With DFT-r2SCAN, we obtain for hexagonal LaRhSn (space group P-62m, No. 189) (r2SCAN structure) a product ρλ of resistivity and mean free path (constant mean free path, along a) of 22.2 ×10⁻¹⁶ Ω m², a product ρλ of resistivity and mean free path (constant mean free path, along c) of 17.6 ×10⁻¹⁶ Ω m² and a product ρλ of resistivity and mean free path (constant mean free path, from the conductivity's mean over directions) of 20.4 ×10⁻¹⁶ Ω m². Calculations on a Zn atom (bonded to 4 O; 3.46 Å from the defect) at an O vacancy holding one H (charge -1; as H on metal; the missing O was bonded to 2 In, 1 Ga and 1 Zn; nearest metals In at 2.1 Å, Ga at 2.1 Å, Zn at 2.2 Å, In at 2.3 Å and Zn at 3.3 Å) in amorphous InGaZnO4 with HSE06 on r²SCAN geometries (remark: such values missed their lab check; a learned potential made the glass; it may ionize in a larger cell; metals trap two of the electrons, and in HSE06 such forms are almost never as stable as charge +1) yield a quadrupole coupling C_Q of ⁶⁷Zn of 20.3 MHz. Calculations on an O atom (bonded to 3 In and 1 Zn at 2.09 to 2.26 Å) in amorphous multicomponent oxide with In, Ga and Zn cations in a mole ratio of 2:2:1 (defect-free, quenched sample 4) with r²SCAN with semicore states (remark: such values missed their lab check; a learned potential made the glass; the sign means little, as η is near 1) yield a quadrupole coupling C_Q of ¹⁷O of -1.87 MHz. Calculations on gaseous PHMe (name: hydrido(methyl)phosphorus) with ωB97M-V//ωB97X-D3(BJ) yield a change in the cation's energy on relaxing from the neutral's geometry of -0.12 eV and a change in the anion's energy on relaxing from the neutral's geometry of -0.04 eV. Calculations on the reaction Zr* + 4 F* + 3 Hhfac(g) → Zr vacancy + ZrF(hfac)3(g) + 3 HF(g) at a top Zr atom (originally bonded to 6 F) on β-ZrF4(100) slab (1.54 nm² cell) with rev-vdW-DF2//r²SCAN+rVV10 (remark: r2SCAN+rVV10 missed its lab check on which materials etch) yield an overall reaction energy per atom removed of 2.37 eV. Calculations on the second intermediate in the aqueous cleavage of the Si-Si bond of SiF-Si across the dimer of a nine-atom cage cut from Si(100) and capped with H (a cluster model of silicon) by F⁻ (3 further explicit waters, etchant at 1 mol/L, associative path; at this point: with the bond broken and a new group on the center) with ωB97M-V/SMD//B3LYP-D4 yield an intrinsic atomic orbital charge on the central Si of 1.16 e and an intrinsic atomic orbital charge on the leaving Si of -0.42 e. With ωB97X-D3(BJ), we obtain for gaseous Si(O)HBr⁺ (doublet, cation of: bromohydridooxosilicon) (remark: the ion is at best metastable) a Hirshfeld charge on the Si atom of 0.75 e, a Hirshfeld charge on the O atom of -0.04 e, a Hirshfeld charge on the H atom of 0.06 e, a Hirshfeld charge on the Br atom of 0.24 e, a Hirshfeld spin population on the Si atom of 0.05 and a Hirshfeld spin population on the O atom of 0.89. With RPBE//r²SCAN+rVV10, we obtain for the reaction Al(CH3)3(g) → Al(CH3)2* + CH3* (dissociative adsorption) at two neighbouring atoms of a step's edge (bare C and bare C) on 4H-SiC(0001) with single-bilayer steps and hydrogen passivation everywhere but the reaction site (2.62 nm² cell) (remark: not checked against measurements) an adsorption energy before reaction (negative if bound) of 0.20 eV and a reaction energy (from the separated reactants to the product) of -1.95 eV. Calculations on an O atom (bonded to 1 Ga and 2 Zn; to 1 Ga and 3 Zn without the defect; 2.23 Å from the defect) at interstitial H (charge +1; as a hydroxyl; nearest metals Zn at 2.4 Å, Zn at 2.5 Å, In at 2.6 Å, Zn at 2.7 Å and Zn at 3.0 Å) in amorphous multicomponent oxide with In, Ga and Zn cations in a mole ratio of 1:3:2 with HSE06 on r²SCAN geometries (remark: such values missed their lab check; a learned potential made the glass) yield a quadrupole coupling C_Q of ¹⁷O of 2.79 MHz. With ωB97M-V//ωB97X-D3(BJ), we obtain for the dipolar dissociation (DD) channel e + SnOI2 → I⁻ + [SnOI]⁺ + e (gas phase, rearranged cation) (remark: not checked against measurements) a thermochemical threshold energy at 0 K of 6.29 eV. Calculations on gaseous RhCl(NH2) (name: amidochlororhodium) with binary-encounter-Bethe (BEB) theory on Hartree-Fock orbitals with an ωB97M-V threshold (remark: not checked against measurements; Hartree-Fock's electronic state may differ from DFT's; a ground state's spin is unsure) yield a total electron-impact ionization cross section at 10 eV of 0.0669 Å², a total electron-impact ionization cross section at 12 eV of 0.639 Å², a total electron-impact ionization cross section at 15 eV of 2.06 Å², a total electron-impact ionization cross section at 20 eV of 4.45 Å², a total electron-impact ionization cross section at 30 eV of 7.71 Å² and a total electron-impact ionization cross section at 50 eV of 10.4 Å². Calculations on oxygen vacancy (V_O) in amorphous indium gallium zinc oxide with In:Ga:Zn = 3:1:2 (168-atom sample no. 1, Fermi level at the conduction band minimum, against ½O2) with HISS (remark: a learned potential made the glass; not checked against measurements; corrected for the glass's own relaxation) yield a lowest formation energy plus long-range migration barrier (charge +2) of 3.53 eV. Calculations on a single K adatom on suspended graphene with a Stone–Wales (55-77) defect (where it lands, in a periodic sheet of 72 atoms) with r²SCAN+rVV10 yield a work function (on the atom's side) of 3.01 eV. Calculations on the reaction Ir(EtCp)(cod)* → Ir(cyclo[CH2CH2CHCHCH2CHCHCH])(EtCp)* + H* on Al/Ir-terminated IrAl(110) precovered with 4.5 Al per nm² (1.79 nm² cell, cod: 1,5-cyclooctadiene) with harmonic transition-state theory on r²SCAN+rVV10//rev-vdW-DF2 (remark: the same calculation in rev-vdW-DF2 missed its lab check on clean surfaces' barriers; may be too fast, as any rise to the separated fragments isn't counted) yield a log10 of the forward rate constant in s⁻¹ (200 °C) of 5.5, a log10 of the forward rate constant in s⁻¹ (300 °C) of 6.9, a log10 of the forward rate constant in s⁻¹ (400 °C) of 7.8 and a log10 of the reaction probability per collision from the gas (300 °C) of 0.0. Calculations on the etch step *WOF + *F → WOF2(g) (the W is an adatom, and takes F from the terrace) on W(110) with 8.0 F/nm² on the terrace (1.13 nm² cell) with rev-vdW-DF2//r²SCAN+rVV10 (remark: not checked against measurements; a structure isn't fully relaxed; its electronic state is in doubt; other bonds change too; the open-shell product is less sure) yield a reaction energy (to the separated products) of 4.06 eV and a desorption energy of the gaseous product (from its lowest adsorbed form found) of 3.98 eV. Calculations on the gas-phase reaction TiCp2H2 → TiCp2H + H with a collision-limit estimate on ωB97M(2)//PBE0-D3(BJ) (remark: not checked against measurements) yield a log10 of an upper bound on the high-pressure rate constant in s⁻¹ (200 °C) of -9.0, a log10 of an upper bound on the high-pressure rate constant in s⁻¹ (300 °C) of -4.5 and a log10 of an upper bound on the high-pressure rate constant in s⁻¹ (400 °C) of -1.4.